Computed values

| formula | symmetry | system | method | remark | result |
|---|---|---|---|---|---|
| orthorhombic As4Ga4InSb (010) | Imm2 | film thickness 8.3 Å | DFT-HSE06 | - | ionization potential 5.03 eV |
| orthorhombic Ag5Au6In (001) | Immm | film thickness 6.1 Å | AM05 | - | computed E_gap 0.00 eV |
| hexagonal BCuPd3Sr | P6/mmm | Fe_Pd defect, 1 of 18 replaced | DFT-HSE06 | doubtful: it includes the strain energy of another functional's geometry | substitutional energy 1.67 eV |
| MnNi2 | - | (001) film, thickness ≈ 11 Å, indexed as {100} in the underlying cubic cell | DFT-PBEsol | - | length of lattice vector a 3.502 Å; length of lattice vector b 3.502 Å; average nearest-neighbor distance 2.446 Å; z_max − z_min of the atomic positions 8.976 Å |
| Pt7Cu4 | P-1 | neutral Cu vacancy (site 1 of 2), 33-atom cell | DFT-HSE06 | - | DOS near E_F (about ±0.4 eV) 0.602 states/eV per atom |
| rhombohedral NbO6Pb2Zr | R3m | Cu_Pb defect (site 1 of 2), 1 of 8 replaced | DFT-PBEsol | - | DOS near E_F (about ±0.4 eV) 0.317 states/eV per atom |
| K2NaI3 | Immm | - | DFT-r2SCAN | - | computed E_gap 4.40 eV |
| trigonal MoSTe | P3m1 | Se_S defect (site 1 of 3), 1 of 12 replaced | optB88-vdW | doubtful: it includes the strain energy of another functional's geometry | substitutional energy 0.52 eV |
| CdClI | - | Br_Cl defect in a sheet, 1 of 12 replaced | DFT-HSE06 | - | ionization potential 7.14 eV |
| monoclinic Al2Cs2P2S (010) | C2/m | film thickness 7.9 Å | DFT-HSE06 | - | electron affinity (EA) 1.92 eV |
| tetragonal MoTa4 | I4/m | - | DFT-PBEsol | - | E_form -0.09 eV per atom |
| GaHf2Ni2 | - | (101) film, thickness: approx. 12 Å, indexing: ordered cell, substitution: Pt for outermost Ni | HSEsol | - | computed E_gap 0.00 eV |
| ZrNH | F-43m | (110) surface, 8.8 Å film | DFT (LDA) | - | electron affinity (EA) 3.38 eV |
| tetragonal Mo3Ni4V8W | I4/mmm | - | BEEF-vdW | - | DOS near E_F (about ±0.4 eV) 1.235 states/eV per atom |
| Mo | - | Ag_Mo defect, 1 of 32 replaced | DFT-HSE06 | - | DOS near E_F (about ±0.4 eV) 0.458 states/eV per atom |
| HgSe | Pmn21 | (100) surface, 9.8 Å film | PET-OMAD-S (machine-learned potential) | - | surface formation energy 0.00 J m⁻² |
| cubic MgPdZnZr | F-43m | - | WC | - | DOS near E_F (about ±0.2 eV) 0.510 states/eV per atom; mean Fermi velocity ⟨v_F⟩ 3.880 10⁵ m/s |
| orthorhombic CoK2S2 | Ibam | Sr_K defect, 1 of 12 replaced | DFT-r2SCAN | not the ground state | total magnetic moment per cell 17 μB; largest local magnetic moment (spin contribution) 2.411 μB |
| monoclinic HfTe6VZr | Cm | - | rVV10 | - | mean Zr–neighbor distance (6 nearest neighbors) 2.916 Å; mean Hf–neighbor distance (6 nearest neighbors) 2.897 Å |
| UOS | P4/nmm | (100) surface, 3.7 Å film | DFT-PBEsol | - | magnetic moment 0.67 μB per atom |
| cubic Cu7Pd | Fm-3m | - | DFT-r2SCAN | - | DOS near E_F (about ±0.4 eV) 0.260 states/eV per atom |
| monoclinic C5Si4Ti | Cm | P_C defect (site 3 of 5), doped with 4% phosphorus | r2SCAN+D3(BJ) | doubtful: the cell isn't fully relaxed | computed largest spacing between adjacent energy levels near the Fermi level 1.651 eV; computed E_gap (HOMO-LUMO) 0.000 eV |
| TaRhNi2 | P4/mmm | - | PET-OMat-S (machine-learned potential) | - | Voigt–Reuss–Hill shear modulus 99.55 GPa; Hill-averaged Young's modulus 260.1 GPa; elastic tensor component C11 333.5 GPa; elastic tensor component C12 196.0 GPa; elastic tensor component C13 167.8 GPa; elastic tensor component C33 295.8 GPa |
| tetragonal Nb2PtRh5 | P4/mmm | well-separated dopants | PET-OMat-S (machine-learned potential) | - | pairwise interaction energy ΔE_int (positive = repulsive) 0.050 eV |
| orthorhombic Hg2Se4TeZn3 (010) | Imm2 | film thickness 8.4 Å | DFT-HSE06 | - | computed smallest direct gap 1.284 eV |
| orthorhombic CuTeY2 | Cmcm | - | DFT-HSE06 | doubtful: it includes the strain energy of another functional's geometry | E_form -0.89 eV per atom |
| ScFeAl2 | P4/mmm | (110) surface, 8.3 Å film | DFT (LDA) | - | magnetic moment 0.50 μB per atom |
| hexagonal Cu2LaNi3 | P6/mmm | Vac_Cu^0 defect, simulation box of 36 atoms | DFT-r2SCAN | - | DOS near E_F (about ±0.4 eV) 0.661 states/eV per atom |
| orthorhombic Al2GaInP4 | Pmm2 | Al_i^0 defect, simulation box of 64 atoms | DFT (LDA) | - | computed largest spacing between adjacent energy levels near the Fermi level 1.196 eV; computed E_gap (HOMO-LUMO) 0.000 eV |
| orthorhombic B3NbSc | Cmcm | - | HISS | - | DOS near E_F (about ±0.4 eV) 0.225 states/eV per atom |
| orthorhombic BaMgSi | Pnma | - | DFT-HSE06 | - | computed E_gap 0.39 eV |
| orthorhombic Au2BaSe4Si | I222 | Ga_Si defect, 1 of 4 replaced | DFT-PBEsol | - | substitutional energy -0.19 eV |